## MgAg₂SnS₄ [P4̄2m]
r2SCAN+D3(BJ)-ATM results
remark: doubtful
mean electronic relative permittivity: 5.984
long-wavelength refractive index (mean over directions): 2.446

## Ag₃SF [R3]
r2SCAN+D3(BJ) results
remark: doubtful
mean electronic relative permittivity: 6.499
long-wavelength refractive index (mean over directions): 2.549

## Ga₇P₅As₂ [R3m]
DFT-PBEsol results
remark: doubtful
mean electronic relative permittivity: 11.41
long-wavelength refractive index (mean over directions): 3.378

## AgAsN₂ [I4̄2d]
DFT (LDA) results
remark: doubtful
mean electronic relative permittivity: 7.687
long-wavelength refractive index (mean over directions): 2.772

## Mg₂Cd₂ZnTe₅ [R3m], +1.12% shear deformation between [0001] and [11̄00]
DFT-PBEsol results
remark: doubtful
mean electronic relative permittivity: 7.508
long-wavelength refractive index (mean over directions): 2.740

## RbKO2 [C2/c]
DFT-r2SCAN results
mean electronic relative permittivity: 2.533
long-wavelength refractive index (mean over directions): 1.592

## perovskite KTaO₃, +1.2% shear deformation between [001] and [110]
DFT-PBEsol results
mean electronic relative permittivity: 5.458
long-wavelength refractive index (mean over directions): 2.336
experiment: unstrained KTaO3 (Pm-3m): electronic permittivity = 4.592; unstrained KTaO3 (cubic perovskite, Pm-3m): refractive index = 2.24 (single crystal, paraelectric phase)

## ZnSiSb₂ [Pna2₁]
DFT-r2SCAN results
remark: doubtful
mean electronic relative permittivity: 13.40
long-wavelength refractive index (mean over directions): 3.660

## Al2Sn4O11 [P-1]
r2SCAN+D3(BJ) results
mean electronic relative permittivity: 3.527
long-wavelength refractive index (mean over directions): 1.878

## SrPdO₃ [Cmcm]
DFT-PBEsol results
remark: doubtful
mean electronic relative permittivity: 9.702
long-wavelength refractive index (mean over directions): 3.115

## Ti₃Pt₃Ge₂Si [I4̄m2]
DFT-PBEsol results
remark: doubtful
mean electronic relative permittivity: 18.76
long-wavelength refractive index (mean over directions): 4.332

## SrPbCl₄ [P4/mmm]
DFT-PBEsol results
mean electronic relative permittivity: 3.865
long-wavelength refractive index (mean over directions): 1.966
birefringence (extraordinary less ordinary index): -0.035